Simulation summary

We ran HSE12s on Zn<sub>3</sub>Si (zinc silicide) [P6<sub>3</sub>/mmc, hexagonal] (in the Cu<sub>3</sub>Si lattice) and found that its density of states within about 0.2 eV of the Fermi level is 0.276 states/eV per atom.
When HgY [Pm-3m] is calculated with r²SCAN, the density of states within about 0.2 eV of the Fermi level is 0.807 states/eV per atom and the mean Fermi velocity is 4.503 10⁵ m/s.
We ran LAK on orthorhombic B19 TiNi and found that its density of states within about 0.2 eV of the Fermi level is 0.838 states/eV per atom and its mean Fermi velocity is 2.882 10⁵ m/s.
We ran rMGGAC on MgCoGa [I4mm] and found that its density of states within about 0.2 eV of the Fermi level is 0.550 states/eV per atom, its mean Fermi velocity is 3.796 10⁵ m/s, its spin polarisation near the Fermi level is -37.97 % and its largest spin moment on one atom is 1.257 μB.
When L10 AuCu [P4/mmm, tetragonal] is calculated with N12, the density of states within about 0.2 eV of the Fermi level is 0.281 states/eV per atom.
We ran WC on Ti2Mo2Pt [I4/mmm] and found that its density of states within about 0.2 eV of the Fermi level is 0.580 states/eV per atom.
We ran rev-vdW-DF2 on intermetallic PtIr<sub>2</sub>Cu<sub>3</sub> [P-6m2, hexagonal] ((0001) in-plane biaxial strain of +1.5%) and found that its density of states within about 0.2 eV of the Fermi level is 1.189 states/eV per atom, its energy relative to the unstrained cell is 8.624 meV/atom and its mean in-plane stress, positive in tension is 6.394 GPa.
When V<sub>2</sub>SSe<sub>2</sub>Te [P3m1, trigonal] is calculated with TM, the density of states within about 0.2 eV of the Fermi level is 0.654 states/eV per atom, the spin polarisation near the Fermi level is 65.97 % and the largest spin moment on one atom is 1.228 μB.
When intermetallic Sc<sub>2</sub>Cd [Cmcm, orthorhombic] is calculated with r²SCAN, the density of states within about 0.2 eV of the Fermi level is 1.093 states/eV per atom.
We ran BLYP on intermetallic IrRh<sub>2</sub>Ga<sub>3</sub> [P4/mmm, tetragonal] and found that its density of states within about 0.2 eV of the Fermi level is 0.410 states/eV per atom.
We ran PBEsol on intermetallic LaPt<sub>3</sub>Al<sub>2</sub> [P6/mmm, hexagonal] (shear strain of +6.75% between the [0001] and [11-20] directions) and found that its density of states within about 0.2 eV of the Fermi level is 0.331 states/eV per atom, its energy relative to the unstrained cell is 17.82 meV/atom and its shear stress is 4.736 GPa.
We ran r2SCAN+SOC on intermetallic Co<sub>4</sub>PtNi [P6/mmm, hexagonal] and found that its density of states within about 0.2 eV of the Fermi level is 0.740 states/eV per atom, its largest spin moment on one atom is 2.045 μB and its largest orbital moment on one atom, in size is 0.081 μB.
We ran LAK on intermetallic SrPdAl<sub>3</sub> [I4mm, tetragonal] (shear strain of +3.38% between the [001] and [110] directions) and found that its density of states within about 0.2 eV of the Fermi level is 0.406 states/eV per atom.
When intermetallic La<sub>2</sub>Rh<sub>2</sub>Ag [P2/m, monoclinic] ((001) in-plane biaxial strain of +2.4%) is calculated with HSE06, the density of states within about 0.2 eV of the Fermi level is 0.473 states/eV per atom.
When Ca2AgSn [Fm-3m] is calculated with r2SCAN+SOC, the density of states within about 0.2 eV of the Fermi level is 0.403 states/eV per atom and the mean Fermi velocity is 5.838 10⁵ m/s.
We ran WC on Ba3MgN [Pm-3m] and found that its density of states within about 0.2 eV of the Fermi level is 1.020 states/eV per atom.
We ran HSE06 on intermetallic W<sub>3</sub>Ti [Ama2, orthorhombic] (remark: doubtful) and found that its density of states within about 0.2 eV of the Fermi level is 0.692 states/eV per atom.
When Sr<sub>2</sub>Ru<sub>4</sub>Si<sub>3</sub>Ge [Amm2, orthorhombic] (at 7.5 gigapascals) is calculated with HSE06, the density of states within about 0.2 eV of the Fermi level is 0.151 states/eV per atom.
We ran optB88-vdW on intermetallic Ca<sub>3</sub>ZnAl<sub>3</sub>Cd<sub>2</sub> [P-62m, hexagonal] and found that its density of states within about 0.2 eV of the Fermi level is 0.407 states/eV per atom.
We ran HSE06 on BaCaRh2Ge2 [P4mm] and found that its density of states within about 0.2 eV of the Fermi level is 0.391 states/eV per atom.
When V<sub>6</sub>N (vanadium nitride) [P-31m, trigonal] (in the Ti<sub>6</sub>N lattice) is calculated with PBEsol, the density of states within about 0.2 eV of the Fermi level is 1.685 states/eV per atom.
When W3Mo3Al2 [R32] is calculated with mBEEF, the density of states within about 0.2 eV of the Fermi level is 0.429 states/eV per atom.
When intermetallic ZnNi<sub>2</sub>Cu<sub>3</sub> [P6/mmm, hexagonal] (in the MgNi<sub>2</sub>Cu<sub>3</sub> lattice) is calculated with r2SCAN+rVV10, the density of states within about 0.2 eV of the Fermi level is 0.481 states/eV per atom and the largest spin moment on one atom is 0.000 μB.
When A15 Mo<sub>3</sub>Sn [Pm-3n, cubic] ((110) in-plane biaxial strain of +0.8%) is calculated with r2SCAN+SOC, the density of states within about 0.2 eV of the Fermi level is 0.571 states/eV per atom, the energy relative to the unstrained cell is 2.598 meV/atom and the mean in-plane stress, positive in tension is 3.103 GPa.
We ran HSEsol on Hf<sub>3</sub>ZrCN<sub>2</sub> [I4mm, tetragonal] (in the Hf<sub>3</sub>NbCN<sub>2</sub> lattice) and found that its density of states within about 0.2 eV of the Fermi level is 0.378 states/eV per atom.
When Ti<sub>2</sub>NbMoN<sub>2</sub> (titanium niobium molybdenum nitride) [Imm2, orthorhombic] is calculated with r2SCAN+D3(BJ)+SOC, the density of states within about 0.2 eV of the Fermi level is 0.612 states/eV per atom.
When ZrTiPtSe6 [P3m1] is calculated with LDA, the density of states within about 0.2 eV of the Fermi level is 0.238 states/eV per atom.
When VNi<sub>2</sub>Si<sub>2</sub> (vanadium nickel silicide) [P4/mbm, tetragonal] is calculated with r²SCAN, the density of states within about 0.2 eV of the Fermi level is 0.643 states/eV per atom.
We ran r²SCAN on CaRu<sub>2</sub>Ge<sub>2</sub> (calcium ruthenium germanide) [I4/mmm, tetragonal] and found that its density of states within about 0.2 eV of the Fermi level is 0.401 states/eV per atom, its Drude plasma energy (mean over directions) is 2.952 eV, its Drude plasma energy (in the basal plane) is 3.259 eV, its Drude plasma energy (along c) is 2.212 eV, its resistivity times mean free path, ρλ (mean over directions) is 24.81 10⁻¹⁶ Ω m² and its resistivity times mean free path, ρλ (in the basal plane) is 20.66 10⁻¹⁶ Ω m².
When Zr3Nb3Ir2 [R32] is calculated with r2SCAN+rVV10 (remark: doubtful: the average over energy may be far from the value at the Fermi level itself, and can even change the other way), the density of states within about 0.2 eV of the Fermi level is 0.757 states/eV per atom.
We ran r2SCAN+SOC on intermetallic YAu [Cmcm, orthorhombic] (in the YPd lattice) and found that its density of states within about 0.2 eV of the Fermi level is 0.603 states/eV per atom and its mean Fermi velocity is 3.903 10⁵ m/s.
We ran LDA (VWN) on intermetallic La<sub>2</sub>CoSn [R3m, rhombohedral] and found that its density of states within about 0.2 eV of the Fermi level is 0.965 states/eV per atom and its mean Fermi velocity is 2.238 10⁵ m/s.